First-principles data

We ran hybrid DFT (HSE06) on a tellurium-vacancy complex in Si (charge +1, spin 1/2, about Cs symmetry, nucleus: Si with 3 Si at 2.34 Å, with the most spin) (remark: the isotropic part lacks core polarization) and found that its isotropic ²⁹Si hyperfine coupling a is -287 MHz and its axial ²⁹Si hyperfine coupling b (A∥ = a + 2b) is -56.9 MHz. We ran r2SCAN on HSE06 geometries on an arsenic dopant on a silicon site in beta-Si3N4 (charge 0, spin 1/2, about Cs symmetry, nucleus: Si with 4 N at 1.72 to 1.74 Å, 5.87 Å from the atom with the most spin, mean of 2 alike) (remark: this charge is never the stable one; the isotropic part lacks core polarization) and found that its isotropic ²⁹Si hyperfine coupling a is -11.7 MHz and its axial ²⁹Si hyperfine coupling b (A∥ = a + 2b) is -0.71 MHz. We ran r2SCAN on HSE06 geometries on boron in an interstitial position in 4H-SiC (4H polytype, charge 0, spin 1/2, about Cs symmetry, nucleus: Si with 4 C at 1.86 to 1.90 Å, 4.38 Å from the atom with the most spin, mean of 2 alike) (remark: this charge is never the stable one; rough, as it's sensitive to the k-mesh; the isotropic part lacks core polarization) and found that its isotropic ²⁹Si hyperfine coupling a is -13.7 MHz and its axial ²⁹Si hyperfine coupling b (A∥ = a + 2b) is -1.09 MHz.